W3MoTe8 (P63/mmc); hybrid DFT (HSE06); magnetization M 0.0 μB/atom
Lu<sub>4</sub>NiN<sub>3</sub> (P4mm, #99); DFT-LDA; magnetization M 0.0 μB/atom
FeOs2GaAlSi3 (P-1); DFT (r2SCAN); magnetization M 0.0 μB/atom
RhIr<sub>2</sub> (Immm, #71); hybrid DFT (HSE06); magnetization M 0.0 μB/atom
Pb<sub>3</sub>GeS<sub>4</sub> (Pm, #6); DFT (r2SCAN); magnetization M 0.0 μB/atom
Mg<sub>3</sub>BiN (P6<sub>3</sub>/mmc, #194); r2SCAN+rVV10 (remark: the magnetic order is undecided); magnetization M 0.0 μB/atom
(NO)(BF<sub>4</sub>) (Pnma, #62); HSE06+D3; magnetization M 0.0 μB/atom
orthorhombic LaScO3 (Pnma); DFT (r2SCAN); magnetization M 0.0 μB/atom
AlB2-type NbB<sub>2</sub>; DFT (r2SCAN); magnetization M 0.0 μB/atom
WMo<sub>2</sub>Se<sub>2</sub>S<sub>4</sub> (R3m, #160); HSE06+D3; magnetization M 0.0 μB/atom
Sc4Nb5C4N5 (P-3m1); DFT (r2SCAN); magnetization M 0.0 μB/atom
BaAlGe<sub>3</sub> (I4mm, #107); DFT (PBEsol); magnetization M 0.0 μB/atom
Sn3O4 (P21/c); HSEsol; magnetization M 0.0 μB/atom
SrAu<sub>4</sub>Zn (P-6m2, #187); DFT (r2SCAN); magnetization M 0.0 μB/atom
LaN (R3m, #160); DFT (r2SCAN); magnetization M 0.0 μB/atom
CuGaAl<sub>4</sub>Se<sub>8</sub> (P-42m, #111); DFT (r2SCAN); magnetization M 0.0 μB/atom
RbTlZnSiTe4 (C2/c); hybrid DFT (HSE06); magnetization M 0.0 μB/atom
Li2MgGa (F-43m); DFT (PBEsol); magnetization M 0.0 μB/atom
La<sub>2</sub>Ti<sub>3</sub>O<sub>9</sub> (C2/m, #12); r2SCANh; magnetization M 0.0 μB/atom
Lu<sub>2</sub>CrTh<sub>3</sub>O<sub>12</sub> (Cmmm, #65); DFT (r2SCAN); magnetization M 0.0 μB/atom
Li<sub>2</sub>GeAs<sub>2</sub> (Fdd2, #43); r2SCAN+rVV10; magnetization M 0.0 μB/atom
Pd5B2 (C2/c); DFT (r2SCAN); magnetization M 0.0 μB/atom
Lu<sub>3</sub>Os (Pnma, #62); DFT (r2SCAN); magnetization M 0.0 μB/atom
Sc<sub>4</sub>MgB<sub>4</sub>ON<sub>2</sub> (P-3m1, #164); DFT (r2SCAN); magnetization M 0.0 μB/atom